Computed values

bare MgO(100) surface, recoil ejection of Mg from the surface, kicked atom Mg (5 Mg-O bonds to the surface, height 0.04 Å below the highest atom), launched at 50° to the outward surface normal, azimuth random among open directions, cell area 1.41 nm², 0 K / r2SCAN (remark: on a coarse k-mesh that may miss the band edges) / calculated slab band gap before the recoil 4.14 eV
monoclinic HfO2(-111), starting from the bare surface, with 2 Cl put in place of O at 0.8 per nm², recoil ejection of HfCl from the surface, kick along the outward normal to the entire HfCl group with the ligands it shares with neighbours, 6 Hf–O and 1 Cl–Hf surface bonds, Hf 2.45 Å beneath the top atom, cell area 1.31 nm², 0 K / r2SCAN (remark: on a coarse k-mesh that may miss the band edges) / calculated slab band gap before the recoil 4.55 eV
β-Si3N4(0001) with 6.0 NH2 and 6.0 NH per nm², then modified (NH2 replaced by Cl: 0.7 per nm²), recoil ejection of SiCl from the surface, kick along the outward normal to the group SiCl as a whole, which has 3 Si-N bonds to the surface and whose Si lies 2.30 Å below the highest atom, 1.50 nm² cell at 0 K / r2SCAN (remark: on a coarse k-mesh that may miss the band edges) / calculated slab band gap before the recoil 4.18 eV